We ran ωB97M-V//PBE0-D3(BJ) on the gas-phase reaction IrCp(chd) + H2 → IrH(chd) + CpH (chd: 1,3-cyclohexadiene) (remark: not checked against measurements) and found that its reaction enthalpy at 298 K is 250.7 kJ/mol, its Gibbs energy of reaction at 298 K and 1 bar is 228 kJ/mol, its Gibbs energy of reaction at 500 K and 1 bar is 213 kJ/mol and its Gibbs energy of reaction at 700 K and 1 bar is 198 kJ/mol.

When the gas-phase ligand exchange CoCp(CO)2 + AlH3 → CoH(CO)2 + AlH2Cp is calculated with ωB97M-V//ωB97X-D3(BJ) (remark: not checked against measurements), the reaction enthalpy at 298 K is 111.9 kJ/mol, the Gibbs energy of reaction at 100 °C and 1 bar is 87.5 kJ/mol, the Gibbs energy of reaction at 200 °C and 1 bar is 80.6 kJ/mol, the Gibbs energy of reaction at 300 °C and 1 bar is 73.5 kJ/mol and the Gibbs energy of reaction at 400 °C and 1 bar is 66.3 kJ/mol.

When the gas-phase reaction Ni(EtCp)2 → Ni(EtCp) + EtCp is calculated with r2SCAN+rVV10//PBE0-D3(BJ) (remark: not checked against measurements), the reaction enthalpy at 298 K is 376.3 kJ/mol.

When the gas-phase reaction Ti(NMe2)4 + H2S → Ti(NMe2)3(SH) + HNMe2 is calculated with CCSD(T)//PBE0-D3(BJ) (remark: not checked against measurements), the reaction enthalpy at 298 K is -32.9 kJ/mol.

When the gas-phase reaction Al(CH3CH(CH2)CH3)Br2 → Al(CH3CHCH2)Br2 + CH3 is calculated with optB88-vdW//PBE0-D3(BJ) (remark: not checked against measurements), the reaction enthalpy at 298 K is 307.3 kJ/mol.

We ran ωB97M(2)//PBE0-D3(BJ) on the gas-phase reaction Zr(iBu)(OMe)3 → ZrH(OMe)3 + Me2C=CH2 (remark: not checked against measurements) and found that its reaction enthalpy at 298 K is 100.8 kJ/mol.

When the gas-phase ligand exchange Ru(C2H5)Cp(CO)2 + BH3 → RuHCp(CO)2 + BH2CH2CH3 is calculated with r2SCAN-D4//ωB97X-D3(BJ) (remark: not checked against measurements), the reaction enthalpy at 298 K is -80.8 kJ/mol.

When the bimolecular gas-phase abstraction step H + MoO$_{2}$Cl$_{2}$ → MoO$_{2}$Cl + HCl is calculated with PW6B95-D3(BJ)//ωB97X-D3(BJ) (remark: the same calculation in ωB97M-V missed its lab check on transition metals' reaction enthalpies), the reaction enthalpy at 298 K is -19.0 kJ/mol.

We ran ωB97M-V//PBE0-D3(BJ) on the gas-phase reaction WO2HF → WO2 + HF (remark: not checked against measurements; spin-contaminated) and found that its reaction enthalpy at 298 K is 375.1 kJ/mol, its Gibbs energy of reaction at 298 K and 1 bar is 334 kJ/mol, its Gibbs energy of reaction at 500 K and 1 bar is 306 kJ/mol and its Gibbs energy of reaction at 700 K and 1 bar is 279 kJ/mol.

When the gas-phase reaction Hf(CH3O)(MeCp)2(CH3) → Hf(CH3O)(MeCp)2 + CH3 is calculated with rev-vdW-DF2//PBE0-D3(BJ) (remark: not checked against measurements), the reaction enthalpy at 298 K is 267.3 kJ/mol.

We ran r2SCAN-D4//PBE0-D3(BJ) on the gas-phase reaction Bi(OtBu)3 + HF → BiF(OtBu)2 + tBuOH (remark: not checked against measurements) and found that its reaction enthalpy at 298 K is -46.7 kJ/mol.

We ran PBE0-D3(BJ) on the gas-phase reaction InH2(NEt2) → InH3 + EtN=CHMe (remark: not checked against measurements) and found that its reaction enthalpy at 298 K is 96.0 kJ/mol and its reaction entropy at 298 K and 1 bar is 156 J/(mol K).

When the gas-phase reaction Co(iPr-amd)2 → Co(CH3CH(CH3)NC(CH3)NCHCH3)(iPr-amd) + CH3 (iPr-amd: N,N'-diisopropylacetamidinate) is calculated with r2SCAN-D4//PBE0-D3(BJ) (remark: not checked against measurements; a ground state's spin is unsure), the reaction enthalpy at 298 K is 242.0 kJ/mol.

We ran r2SCAN-D4//PBE0-D3(BJ) on the gas-phase reaction IrCl(PF3)2 + NH3 → Ir(NH2)(PF3)2 + HCl (remark: not checked against measurements) and found that its reaction enthalpy at 298 K is 55.3 kJ/mol.

When the gas-phase reaction AlCl2(OEt) → AlHCl2 + MeCHO is calculated with PBE0-D3(BJ) (remark: not checked against measurements), the reaction enthalpy at 298 K is 192.2 kJ/mol and the reaction entropy at 298 K and 1 bar is 157 J/(mol K).

When the gas-phase reaction Rh(acac)(cod) → Rh(CH3)(cod) + CH3C(O)CHCO (acac: acetylacetonate, cod: 1,5-cyclooctadiene) is calculated with RPBE//PBE0-D3(BJ) (remark: not checked against measurements), the reaction enthalpy at 298 K is 220.3 kJ/mol.

When the gas-phase abstraction Ni(acac)2 + OH → Ni(CH3C(O)CHC(CH2)O)(acac) + H2O (acac: acetylacetonate) is calculated with PW6B95-D3(BJ)//ωB97X-D3(BJ) (remark: the same calculation in ωB97M-V missed its lab check on transition metals' reaction enthalpies; a ground state's spin is unsure), the reaction enthalpy at 298 K is -100.4 kJ/mol.

When the gas-phase reaction PH2(OiPr) → PH2(OH) + propene is calculated with CCSD(T)//PBE0-D3(BJ) (remark: not checked against measurements), the reaction enthalpy at 298 K is 70.6 kJ/mol.

We ran ωB97M-V//ωB97X-D3(BJ) on the gas-phase ligand exchange SiHCl3 + AlCl3 → SiCl4 + AlHCl2 (remark: not checked against measurements) and found that its reaction enthalpy at 298 K is 56.2 kJ/mol, its Gibbs energy of reaction at 100 °C and 1 bar is 59.0 kJ/mol, its Gibbs energy of reaction at 200 °C and 1 bar is 59.6 kJ/mol, its Gibbs energy of reaction at 300 °C and 1 bar is 60.1 kJ/mol and its Gibbs energy of reaction at 400 °C and 1 bar is 60.6 kJ/mol.

When the gas-phase reaction Hf(CH3O)(MeCp)2(CH3) + Si(OH)(NH2)3 → Hf(OSi(NH2)3)(CH3O)(MeCp)2 + CH4 (second reactant: a molecular model of a silanol on nitride; surface modeled: silicon nitride) is calculated with PBE0-D3(BJ)//ωB97X-D3(BJ) (remark: not checked against measurements), the reaction enthalpy at 298 K is -180.1 kJ/mol.

When the gas-phase reaction Si(nPr)Cl3 + HF → SiFCl3 + C3H8 is calculated with ωB97M(2)//PBE0-D3(BJ), the reaction enthalpy at 298 K is -116.6 kJ/mol.

When the gas-phase reaction Hf(vinyl)(NMe2)3 → HfH(NMe2)3 + C2H2 is calculated with PBE0-D3(BJ) (remark: not checked against measurements), the reaction enthalpy at 298 K is 199.9 kJ/mol and the reaction entropy at 298 K and 1 bar is 132 J/(mol K).

When the gas-phase reaction SiH3(OH) → SiH2 + H2O is calculated with PBE0-D3(BJ) (remark: not checked against measurements), the reaction enthalpy at 298 K is 311.8 kJ/mol and the reaction entropy at 298 K and 1 bar is 138 J/(mol K).

We ran ωB97M(2)//PBE0-D3(BJ) on the gas-phase reaction cyclo[CH(SiH3)CHCHCHCH] → Cp + SiH3 and found that its reaction enthalpy at 298 K is 304.5 kJ/mol.

We ran r2SCAN-D4//PBE0-D3(BJ) on the gas-phase reaction Al(acac)(CH3)2 → Al(CH3)2 + acac (acac: acetylacetonate) (remark: not checked against measurements) and found that its reaction enthalpy at 298 K is 562.4 kJ/mol.

When the oxidative addition reaction Ir(CH$_{2}$CHCH$_{2}$)(CO)$_{3}$ + Si$_{2}$H$_{6}$ → Ir(CH$_{2}$CHCH$_{2}$)(SiH$_{3}$)$_{2}$(CO)$_{3}$ in the gas phase is calculated with PBE0-D3(BJ)//ωB97X-D3(BJ) (remark: the same calculation in ωB97M-V missed its lab check on transition metals' reaction enthalpies), the reaction enthalpy at 298 K is -73.6 kJ/mol.

When the gas-phase reaction SiCl3N(C(CH3)(NCH(CH3)2))(CH(CH3)2) → CH3CH(CH3)NC(CH3)NC(CH3)CH3 + SiHCl3 is calculated with RPBE//PBE0-D3(BJ) (remark: not checked against measurements), the reaction enthalpy at 298 K is 79.1 kJ/mol.

When the gas-phase reaction SiH3I → SiH2 + HI is calculated with r2SCAN-D4//PBE0-D3(BJ), the reaction enthalpy at 298 K is 321.2 kJ/mol.

When the gas-phase reaction NHCHCHNH → NHCHCNH + H is calculated with optB88-vdW//PBE0-D3(BJ) (remark: not checked against measurements), the reaction enthalpy at 298 K is 371.0 kJ/mol.

We ran ωB97M-V//ωB97X-D3(BJ) on the gas-phase silylation WOCl4 + SiH4 → WO(SiH3)Cl3 + HCl (remark: not checked against measurements) and found that its reaction enthalpy at 298 K is 59.9 kJ/mol, its Gibbs energy of reaction at 100 °C and 1 bar is 53.6 kJ/mol, its Gibbs energy of reaction at 200 °C and 1 bar is 51.9 kJ/mol, its Gibbs energy of reaction at 300 °C and 1 bar is 50.1 kJ/mol and its Gibbs energy of reaction at 400 °C and 1 bar is 48.1 kJ/mol.

When the gas-phase reaction Al(C2H5)2Br → Al(C2H5)Br + C2H5 is calculated with r2SCAN-D4//PBE0-D3(BJ) (remark: not checked against measurements), the reaction enthalpy at 298 K is 288.0 kJ/mol.

We ran ωB97M-V//ωB97X-D3(BJ) on the gas-phase oxidative addition IrCp(CO) + SiH4 → IrH(SiH3)Cp(CO) (remark: this method missed its lab check on transition metals' reaction enthalpies; strong spin-orbit coupling is left out) and found that its reaction enthalpy at 298 K is -292.0 kJ/mol, its Gibbs energy of reaction at 100 °C and 1 bar is -233.2 kJ/mol, its Gibbs energy of reaction at 200 °C and 1 bar is -217.2 kJ/mol, its Gibbs energy of reaction at 300 °C and 1 bar is -201.3 kJ/mol and its Gibbs energy of reaction at 400 °C and 1 bar is -185.6 kJ/mol.